DFT results

## hexagonal yttrium ruthenium aluminum antimonide YRu3AlSb in P-6m2, #187
AM05 results
maximum site-projected spin moment: 0.000 Bohr magnetons

## monoclinic intermetallic Ag3Rh3Ir6Al4 in Cm, #8, under an applied pressure of 6 GPa
r²SCAN results
maximum distance from Al to its first-shell neighbors: 3.124 angstrom
dilatation ΔV/V: -2.567 %

## tetragonal intermetallic Ni2CuAl in P4/mmm, #123
HSE06 results
density of states N(E) averaged over approximately EF ± 0.2 eV: 0.176 states/eV per atom
average band velocity magnitude at EF: 6.428 10⁵ m/s
GH: 78.86 GPa
E_Hill: 205.6 GPa
C11: 258.0 GPa
C12: 104.7 GPa

## trigonal SnGeC4 in P-3m1, #164
LAK results
remark: doubtful: it includes the strain energy of another functional's geometry
enthalpy of formation: 0.79 eV per atom

## triclinic C14H16N2S6 in P-1, #2, under an applied pressure of 4 GPa
TM results
computed Eg: 1.05 eV

## tetragonal titanium manganese antimonide TiMnSb in P4/nmm, #129, sheared by +3.38% between the [001] and [100] axes
M11-L results
density of states N(E) averaged over approximately EF ± 0.2 eV: 0.473 states/eV per atom

## monoclinic CoSCl in C2/m, #12
r²SCAN+rVV10 results
theoretical density: 3.994 g cm⁻³
average nearest-neighbor distance: 2.239 angstrom
a-axis length: 12.42 angstrom
b-axis lattice constant: 3.234 angstrom
c-axis lattice parameter: 5.839 angstrom
angle β between the conventional lattice vectors a and c: 116.3 °

## rhombohedral potassium iridium selenide KIrSe2 in R-3m, #166, cell parameters taken from KIrS2
DD-r²SCANH results
computed Eg: 1.97 eV

## hexagonal InGaO3 in P63/mmc, +1.12% shear strain between [11-20] and [0001]
HSE06 results
computed direct band gap: 3.512 eV
total energy per atom referenced to zero strain: 0.454 meV per atom
τ: 1.135 GPa
observed: unstrained InGaO3 (β-Ga2O3 type, C2/m): band gap 3.3 eV (approximate)

## Y2ZnPtO6 in C2/m
r²SCAN results
V/N: 11.9 A^3/atom

## trigonal barium calcium iridium oxide Ba3CaIr2O8 in P-3m1, #164
MS-B86bl results
density of states N(E) averaged over approximately EF ± 0.4 eV: 0.275 states/eV per atom
electron spin polarization in an energy window around EF: 13.86 %
maximum site-projected spin moment: 0.446 Bohr magnetons

## V2SiN2S2 in P-6m2
HSE06 results
computed Eg: 0.00 eV

## trigonal hafnium tungsten niobium carbide HfWNbC3 in P3m1, #156
r²SCAN results
theoretical density: 12.06 g cm⁻³
average nearest-neighbor distance: 2.226 angstrom
a-axis length: 3.177 angstrom
c-axis lattice parameter: 7.740 angstrom
average of the 6 shortest interatomic distances from the Hf site: 2.281 angstrom

## hexagonal intermetallic Ti4AlSn in P-6m2, #187
SevenNet-0 (machine-learned potential) results
GH: 19.34 GPa
E_Hill: 54.87 GPa
C11: 138.4 GPa
C12: 114.7 GPa
C13: 78.60 GPa
C33: 188.1 GPa

## orthorhombic zirconium cobalt nickel germanide Zr2CoNi3Ge3 in Amm2, #38, +2% equibiaxial strain in (001)
r²SCAN+SOC results
V/N: 14.5 A^3/atom

## tetragonal cobalt nickel germanide CoNi3Ge2 in P4mm, #99
PBEsol results
enthalpy of formation: -0.27 eV per atom

## tetragonal CsHBr2 in I4/mcm, #140, sheared by +2.25% between the [110] and [001] axes
r²SCAN results
effective mass of electrons: 0.38 m₀

## trigonal titanium vanadium lead germanide TiV3Pb2Ge2 in P3m1, #156
PET-OMat-S (machine-learned potential) results
GH: 31.95 GPa
E_Hill: 85.28 GPa
C11: 101.5 GPa
C12: 70.00 GPa
C13: 78.98 GPa
C33: 125.0 GPa

## orthorhombic cobalt in Cmcm, #63, spin polarization neglected
PBEsol results
density of states N(E) averaged over approximately EF ± 0.4 eV: 2.453 states/eV per atom
relative energy (reference: run with ferromagnetic initial moments): 181.2 meV per Co atom

## trigonal Hg2Cd2SeTe3 in P3m1, #156
MACE-MPA-0 (machine-learned potential) results
enthalpy of formation: -0.34 eV per atom

## chalcopyrite-type zinc silicon phosphide, -0.8% equibiaxial strain in (110)
HSE06 results
a-axis length: 5.394 angstrom
c-axis lattice parameter: 10.38 angstrom
theoretical density: 3.418 g cm⁻³
average nearest-neighbor distance: 2.274 angstrom
smallest first-neighbour distance of zinc: 2.365 angstrom
maximum distance from Zn to its first-shell neighbors: 2.376 angstrom
observed: unstrained ZnSiP2 (I-42d): density 3.39 g/cm³ (X-ray); unstrained ZnSiP2 (chalcopyrite, I-42d): a = 5.4, c = 10.441 Å (298 K)

## monoclinic copper antimonide CuSb in P21/m, #11
LAK results
density of states N(E) averaged over approximately EF ± 0.2 eV: 0.392 states/eV per atom
average band velocity magnitude at EF: 9.933 10⁵ m/s

## LaY2ScP4 in Imma, -2.25% biaxial strain in the (001) plane
PET-OMAD-S (machine-learned potential) results
total energy per atom referenced to zero strain: 11.56 meV per atom
mean in-plane stress σ∥ (positive = tensile): -3.885 GPa

## monoclinic intermetallic MnAu8Cu2 in C2/m, #12, -1.5% equibiaxial strain in (100)
PBEsol results
V/N: 15.7 A^3/atom

## Mn3Pt5 in P2/m, -0.5% biaxial strain in the (001) plane
HISS results
computed Eg: 0.00 eV

## hexagonal intermetallic UV2 in P6/mmm, #191
PBEsol results
V/N: 15.7 A^3/atom

## alpha-USrO4
mBEEF results
remark: doubtful
effective mass of electrons: 3.79 m₀

## TiNiAl4 in P-1
r²SCAN results
enthalpy of formation: -0.35 eV per atom

## MgAg5 in C2/m
PBEsol results
lowest zone-centre optic mode frequency (negative when imaginary): 86.56 cm⁻¹

## orthorhombic Ba2ZnAsSb in Cmc21, #36
r²SCAN-L results
remark: doubtful: it includes the strain energy of another functional's geometry
enthalpy of formation: -1.06 eV per atom

## tetragonal intermetallic WCu3Ni4 in I4/mmm, #139
PBEsol results
enthalpy of formation: 0.02 eV per atom

## AlGa3S4Cl4 in Cm
rVV10 results
GH: 12.75 GPa
E_Hill: 32.50 GPa
isotropic Poisson ratio (VRH): 0.274